Relaxed structures from a DFT study of these cases:
- C on Si's site in NiSi2 (Fm-3m)
- off-center C on Ni's site in NiSi2 (Fm-3m)
- interstitial C in NiSi2 (Fm-3m)
- C at a vacancy of Ni near Ni on Si's site in NiSi2 (Fm-3m)

They can include metastable forms and reference structures, such as a clean host or a free molecule. Learned potentials proposed many of the starting structures, and made any amorphous part.

A periodic cell (CNi64Si127), relaxed in r2SCAN:
192
Lattice="0 10.7726 10.7726 10.7726 0 10.7726 10.7726 10.7726 0" pbc="T T T"
Ni 1.128 1.073 1.073
Si 4.063 4.043 1.343
Si 6.79 6.77 1.327
Si 9.444 9.61 1.261
Ni 10.764 8.191 2.601
Ni 2.705 5.37 2.681
Ni 5.417 8.083 2.67
Si 12.105 12.119 3.921
Si 4.063 1.343 4.043
Si 1.365 4.034 4.034
Si 4.048 4.029 4.029
Si 6.761 4.035 4.035
Si 4.069 6.72 4.012
Si 6.748 6.734 4.031
Si 9.446 6.777 4.001
Si 12.121 9.444 4.033
Si 9.418 9.465 4.016
Si 6.707 9.432 4.069
Si 9.42 12.142 4.096
Ni 2.705 2.681 5.37
Ni 0.009 5.372 5.372
Ni 5.404 5.375 5.375
Ni 10.764 5.394 5.394
Ni 2.726 8.06 5.354
Ni 8.09 8.087 5.375
Ni 13.454 8.082 5.39
Ni 10.769 10.781 5.389
Si 4.069 4.012 6.72
Si 6.748 4.031 6.734
Si 1.396 6.68 6.68
Si 4.061 6.719 6.719
Si 6.758 6.721 6.721
Si 9.422 6.738 6.738
Si 12.114 6.737 6.737
Si 4.026 9.408 6.75
Si 6.735 9.426 6.727
Si 9.425 9.43 6.73
Si 12.116 9.432 6.726
Si 14.812 9.427 6.732
Si 6.715 12.12 6.745
Si 9.418 12.122 6.741
Si 12.127 12.119 6.699
Si 14.823 12.117 6.73
Si 9.425 14.817 6.731
Si 12.131 14.798 6.712
Si 6.79 1.327 6.77
Si 9.446 4.001 6.777
Ni 0.039 7.96 7.96
Ni 5.417 2.67 8.083
Ni 2.726 5.354 8.06
Ni 8.09 5.375 8.087
Ni 13.454 5.39 8.082
Ni 5.409 8.062 8.062
Ni 10.772 8.085 8.085
Ni 16.152 8.077 8.077
Ni 2.669 10.739 8.104
Ni 8.069 10.774 8.084
Ni 13.468 10.775 8.077
Ni 10.777 13.467 8.068
Ni 10.764 2.601 8.191
Si 12.121 4.033 9.444
Si 6.707 4.069 9.432
Si 4.026 6.75 9.408
Si 6.735 6.727 9.426
Si 9.425 6.73 9.43
Si 12.116 6.726 9.432
Si 14.812 6.732 9.427
Si 1.238 9.427 9.427
Si 4.054 9.416 9.416
Si 6.72 9.429 9.429
Si 9.421 9.427 9.427
Si 12.12 9.428 9.428
Si 14.818 9.43 9.43
Si 17.497 9.43 9.43
Si 4.026 12.121 9.426
Si 6.716 12.12 9.433
Si 9.425 12.121 9.425
Si 12.121 12.121 9.418
Si 14.819 12.122 9.428
Si 6.726 14.812 9.425
Si 9.426 14.809 9.421
Si 12.124 14.814 9.415
Si 14.828 14.8 9.422
Si 9.441 17.498 9.386
Si 12.139 17.487 9.39
Si 9.418 4.016 9.465
Si 17.55 12.12 9.456
Si 9.444 1.261 9.61
Ni 2.669 8.104 10.739
Ni 10.769 5.389 10.781
Ni 8.069 8.084 10.774
Ni 13.468 8.077 10.775
Ni 5.367 10.777 10.777
Ni 10.771 10.774 10.774
Ni 16.159 10.783 10.783
Ni 8.074 13.465 10.771
Ni 13.463 13.472 10.772
Ni 18.773 13.555 10.818
Ni 5.425 16.194 10.772
Ni 10.773 16.161 10.757
Ni 16.117 16.196 10.773
C 20.878 11.24 11.24
Si 12.105 3.921 12.119
Si 9.42 4.096 12.142
Si 6.715 6.745 12.12
Si 9.418 6.741 12.122
Si 12.127 6.699 12.119
Si 14.823 6.73 12.117
Si 4.026 9.426 12.121
Si 6.716 9.433 12.12
Si 9.425 9.425 12.121
Si 12.121 9.418 12.121
Si 14.819 9.428 12.122
Si 17.55 9.456 12.12
Si 3.933 12.12 12.12
Si 6.703 12.118 12.118
Si 9.417 12.121 12.121
Si 12.116 12.12 12.12
Si 14.799 12.127 12.127
Si 6.738 14.819 12.121
Si 9.431 14.819 12.112
Si 12.11 14.825 12.117
Si 14.784 14.837 12.127
Si 17.444 14.867 12.148
Si 9.44 17.531 12.098
Si 12.107 17.544 12.099
Si 14.776 17.537 12.115
Si 12.166 20.349 12.069
Si 17.452 12.153 12.153
Si 20.009 12.363 12.363
Ni 10.777 8.068 13.467
Ni 8.074 10.771 13.465
Ni 13.463 10.772 13.472
Ni 5.398 13.465 13.465
Ni 10.772 13.464 13.464
Ni 16.112 13.495 13.495
Ni 8.098 16.168 13.457
Ni 13.433 16.187 13.468
Ni 18.825 16.189 13.481
Ni 16.147 18.854 13.462
Ni 13.534 21.513 13.536
Ni 18.773 10.818 13.555
Ni 21.485 13.558 13.558
Si 9.425 6.731 14.817
Si 12.131 6.712 14.798
Si 6.726 9.425 14.812
Si 9.426 9.421 14.809
Si 12.124 9.415 14.814
Si 14.828 9.422 14.8
Si 6.738 12.121 14.819
Si 9.431 12.112 14.819
Si 12.11 12.117 14.825
Si 14.784 12.127 14.837
Si 9.429 14.815 14.815
Si 12.106 14.82 14.82
Si 14.762 14.833 14.833
Si 17.49 14.825 14.825
Si 20.158 14.847 14.847
Si 14.798 17.515 14.814
Si 17.478 17.52 14.82
Si 12.086 17.555 14.79
Si 14.832 20.196 14.843
Si 17.444 12.148 14.867
Ni 5.425 10.772 16.194
Ni 10.773 10.757 16.161
Ni 16.117 10.773 16.196
Ni 8.098 13.457 16.168
Ni 13.433 13.468 16.187
Ni 18.825 13.481 16.189
Ni 16.14 16.164 16.164
Ni 18.841 18.851 16.155
Si 9.441 9.386 17.498
Si 12.139 9.39 17.487
Si 9.44 12.098 17.531
Si 12.107 12.099 17.544
Si 14.776 12.115 17.537
Si 14.798 14.814 17.515
Si 17.478 14.82 17.52
Si 14.793 17.51 17.51
Si 17.495 17.505 17.505
Si 20.185 17.464 17.464
Si 17.536 20.2 17.541
Si 12.086 14.79 17.555
Ni 16.147 13.462 18.854
Ni 18.841 16.155 18.851
Ni 18.925 21.517 18.917
Si 20.336 20.113 20.113
Si 14.832 14.843 20.196
Si 17.536 17.541 20.2
Si 12.166 12.069 20.349
Ni 13.534 13.536 21.513
Ni 18.925 18.917 21.517

A periodic cell (CNi64Si127), relaxed in r2SCAN:
192
Lattice="0 10.7726 10.7726 10.7726 0 10.7726 10.7726 10.7726 0" pbc="T T T"
Ni 2.827 2.827 0.005
Ni 5.394 5.394 0.008
Si 9.53 9.53 1.13
Ni 1.266 1.266 1.266
Si 4.08 4.08 1.393
Si 6.727 6.727 1.361
Ni 5.422 2.728 2.728
Ni 2.728 5.422 2.728
Ni 8.105 5.413 2.699
Ni 5.413 8.105 2.699
Ni 2.827 0.005 2.827
Ni 0.005 2.827 2.827
Si 6.75 6.75 4.049
Si 9.456 6.79 4.011
Si 9.446 9.446 4.019
Si 12.15 9.45 4.03
Si 6.79 9.456 4.011
Si 9.45 12.15 4.03
Si 12.15 12.15 3.959
Si 4.08 1.393 4.08
Si 1.393 4.08 4.08
Si 4.063 4.063 4.063
Si 6.772 4.067 4.067
Si 4.067 6.772 4.067
Ni 5.394 0.008 5.394
Ni 2.728 2.728 5.422
Ni 8.105 2.699 5.413
Ni 0.008 5.394 5.394
Ni 5.406 5.406 5.406
Ni 10.776 5.39 5.39
Ni 2.699 8.105 5.413
Ni 8.094 8.094 5.391
Ni 5.39 10.776 5.39
Ni 10.784 10.784 5.372
Si 6.727 1.361 6.727
Si 1.361 6.727 6.727
Si 9.431 6.738 6.738
Si 12.118 6.733 6.733
Si 6.738 9.431 6.738
Si 9.439 9.439 6.726
Si 12.118 9.431 6.72
Si 14.802 9.427 6.716
Si 6.733 12.118 6.733
Si 9.431 12.118 6.72
Si 12.129 12.129 6.699
Si 14.833 12.131 6.745
Si 9.427 14.802 6.716
Si 12.131 14.833 6.745
Si 6.75 4.049 6.75
Si 9.456 4.011 6.79
Si 4.067 4.067 6.772
Si 4.049 6.75 6.75
Si 6.753 6.753 6.753
Si 4.011 9.456 6.79
Ni 5.413 2.699 8.105
Ni 2.699 5.413 8.105
Ni 8.094 5.391 8.094
Ni 5.391 8.094 8.094
Ni 10.779 8.084 8.084
Ni 8.084 10.779 8.084
Ni 13.468 10.777 8.068
Ni 10.777 13.468 8.068
Si 9.446 4.019 9.446
Si 12.15 4.03 9.45
Si 6.738 6.738 9.431
Si 9.439 6.726 9.439
Si 12.118 6.72 9.431
Si 14.802 6.716 9.427
Si 4.019 9.446 9.446
Si 6.726 9.439 9.439
Si 9.427 9.427 9.427
Si 12.123 9.427 9.427
Si 14.794 9.421 9.421
Si 17.436 9.405 9.405
Si 4.03 12.15 9.45
Si 6.72 12.118 9.431
Si 9.427 12.123 9.427
Si 12.122 12.122 9.417
Si 14.822 12.123 9.426
Si 17.551 12.091 9.427
Si 6.716 14.802 9.427
Si 9.421 14.794 9.421
Si 12.123 14.822 9.426
Si 14.819 14.819 9.433
Si 9.405 17.436 9.405
Si 12.091 17.551 9.427
Si 9.53 1.13 9.53
Si 6.79 4.011 9.456
Si 4.011 6.79 9.456
Si 1.13 9.53 9.53
Ni 5.39 5.39 10.776
Ni 10.784 5.372 10.784
Ni 8.084 8.084 10.779
Ni 13.468 8.068 10.777
Ni 5.372 10.784 10.784
Ni 10.774 10.774 10.774
Ni 16.153 10.766 10.766
Ni 18.95 13.375 10.787
Ni 8.068 13.468 10.777
Ni 13.464 13.464 10.773
Ni 10.766 16.153 10.766
Ni 13.375 18.95 10.787
Si 9.45 4.03 12.15
Si 6.733 6.733 12.118
Si 9.431 6.72 12.118
Si 12.129 6.699 12.129
Si 14.833 6.745 12.131
Si 4.03 9.45 12.15
Si 6.72 9.431 12.118
Si 9.427 9.427 12.123
Si 12.122 9.417 12.122
Si 14.822 9.426 12.123
Si 17.551 9.427 12.091
Si 6.699 12.129 12.129
Si 9.417 12.122 12.122
Si 12.118 12.118 12.118
Si 14.823 12.117 12.117
Si 17.529 12.11 12.11
Si 6.745 14.833 12.131
Si 9.426 14.822 12.123
Si 12.117 14.823 12.117
Si 14.813 14.813 12.119
Si 17.54 14.777 12.101
Si 12.11 17.529 12.11
Si 14.777 17.54 12.101
Si 9.427 17.551 12.091
Si 12.15 3.959 12.15
Si 3.959 12.15 12.15
Si 20.489 12.178 12.178
Si 12.178 20.489 12.178
Ni 18.95 10.787 13.375
Ni 10.787 18.95 13.375
Ni 10.777 8.068 13.468
Ni 8.068 10.777 13.468
Ni 13.464 10.773 13.464
Ni 10.773 13.464 13.464
Ni 16.167 13.458 13.458
Ni 13.458 16.167 13.458
Ni 18.844 16.153 13.455
Ni 16.153 18.844 13.455
Si 9.427 6.716 14.802
Si 12.131 6.745 14.833
Si 6.716 9.427 14.802
Si 9.421 9.421 14.794
Si 12.123 9.426 14.822
Si 14.819 9.433 14.819
Si 6.745 12.131 14.833
Si 9.426 12.123 14.822
Si 12.117 12.117 14.823
Si 14.813 12.119 14.813
Si 17.54 12.101 14.777
Si 9.433 14.819 14.819
Si 12.119 14.813 14.813
Si 14.801 14.801 14.801
Si 17.504 14.805 14.805
Si 20.181 14.846 14.846
Si 12.101 17.54 14.777
Si 14.805 17.504 14.805
Si 17.485 17.485 14.784
Si 14.846 20.181 14.846
Ni 16.148 16.148 16.148
Ni 18.828 18.828 16.121
Ni 10.766 10.766 16.153
Ni 13.458 13.458 16.167
Ni 18.844 13.455 16.153
Ni 13.455 18.844 16.153
Si 9.405 9.405 17.436
Si 12.11 12.11 17.529
Si 14.777 12.101 17.54
Si 12.101 14.777 17.54
Si 14.805 14.805 17.504
Si 17.485 14.784 17.485
Si 14.784 17.485 17.485
Si 17.49 17.49 17.49
Si 20.166 17.462 17.462
Si 17.462 20.166 17.462
Si 12.091 9.427 17.551
Si 9.427 12.091 17.551
Ni 16.153 13.455 18.844
Ni 18.828 16.121 18.828
Ni 13.455 16.153 18.844
Ni 16.121 18.828 18.828
Ni 21.511 18.772 18.772
Ni 18.772 21.511 18.772
Ni 13.375 10.787 18.95
Ni 10.787 13.375 18.95
Si 19.904 19.904 19.904
Si 14.846 14.846 20.181
Si 17.462 17.462 20.166
Si 12.178 12.178 20.489
C 20.951 20.951 20.951
Ni 18.772 18.772 21.511
